DFT results

Within TASK, Li2Na2O2S2Ti (C2/m, monoclinic) (at 16 GPa) is found to have a median optical transition energy of 5.379 eV.

Al2As3Ga2N (P-4m2, tetragonal) (+0.75% biaxial strain in the (001) plane) was studied in DFT-PBEsol, where its median optical transition energy equals 4.133 eV, its strain energy per atom equals 0.852 meV/atom and its ⟨σ∥⟩ (tension positive) equals 0.947 GPa.

Within DFT-r2SCAN, tetragonal InTe (I4/mcm, tetragonal) (+2.4% uniaxial strain along [001]) is found to have a median optical transition energy of 3.250 eV, a strain energy per atom of 2.913 meV/atom and a σ (uniaxial, tension positive) of 1.187 GPa.

LuN2Y (P-3m1, trigonal) (at 8 GPa) was studied in MS1, where its median optical transition energy equals 3.394 eV.

Ga5H9 (I4mm, tetragonal) was studied in rev-vdW-DF2, where its median optical transition energy equals 4.939 eV.

AlCoLiNb (F-43m, cubic) (-0.8% uniaxial strain along [110]) was studied in DFT-r2SCAN, where its median optical transition energy equals 2.337 eV, its strain energy per atom equals 0.577 meV/atom and its σ (uniaxial, tension positive) equals -2.081 GPa.

MgPb3Se3Te (Pmm2, orthorhombic) was studied in DFT-r2SCAN, where its median optical transition energy equals 3.002 eV.

Within HSE06+BSE, rhombohedral AgBiSe2 (R-3m) (at 1.5 GPa) is found to have a median optical transition energy of 2.691 eV.

ordered Sb2SSe1.5Te0.5 (Pm, monoclinic) (on the lattice of In4S2Se3Te) was studied in rev-vdW-DF2, where its median optical transition energy equals 2.036 eV.

Within r2SCAN+D3(BJ), AuCN (P6mm, hexagonal) is found to have a median optical transition energy of 4.748 eV.

CdO7Si2Ti (C2, monoclinic) (on the lattice of CdZrSi2O7) was studied in DFT-r2SCAN, where its median optical transition energy equals 7.634 eV.

CsSrBi (P4/nmm) (at 1 GPa) was studied in mBJ, where its median optical transition energy equals 3.753 eV.

thortveitite-type Ge2O7Sc2 (at 9 GPa) was studied in BEEF-vdW, where its median optical transition energy equals 8.600 eV.

ordered Hg0.125Zn0.875S0.75Se0.25 (P3m1, trigonal) was studied in DFT-r2SCAN, where its median optical transition energy equals 6.333 eV.

Within DFT-PBEsol, HgZn5S5Se (P3m1) (-2.4% uniaxial strain along [0001]) is found to have a median optical transition energy of 5.640 eV, a strain energy per atom of 4.523 meV/atom and a σ (uniaxial, tension positive) of -2.726 GPa.

CaGeTe2 (Fd-3m, cubic) was studied in DFT-r2SCAN, where its median optical transition energy equals 3.473 eV.

As2Cd (I4122, tetragonal) (+2% biaxial strain in the (110) plane, other dimensions held) was studied in r2SCAN+D3(BJ), where its median optical transition energy equals 3.222 eV.

stannite Cu2ZnSiS4 (I-42m) was studied in DFT-r2SCAN, where its median optical transition energy equals 6.065 eV.

Within PBEsol+D3(BJ), ordered In0.5Al0.5Cl3 (C2, monoclinic) (+1.5% uniaxial strain along [100]) is found to have a median optical transition energy of 8.979 eV, a strain energy per atom of 0.477 meV/atom and a σ (uniaxial, tension positive) of 0.670 GPa.

BeS4Te2Zn5 (R3, rhombohedral) was studied in TASK, where its median optical transition energy equals 7.003 eV.

Within TASK, pyrochlore Bi2O7Sn2 (Fd-3m, cubic) (+2% uniaxial strain along [110]) is found to have a median optical transition energy of 7.524 eV.

Within DFT-r2SCAN, K2MgSe3SiTe (Cm, monoclinic) (on the lattice of MgTl2SiTeSe3) is found to have a median optical transition energy of 6.184 eV.

In4Ga3AlAs8 (P-4m2) was studied in DFT-PBEsol, where its median optical transition energy equals 3.544 eV.

β-GaSe (P63/mmc) (-0.5% uniaxial strain along [0001]) was studied in TASK, where its median optical transition energy equals 5.982 eV.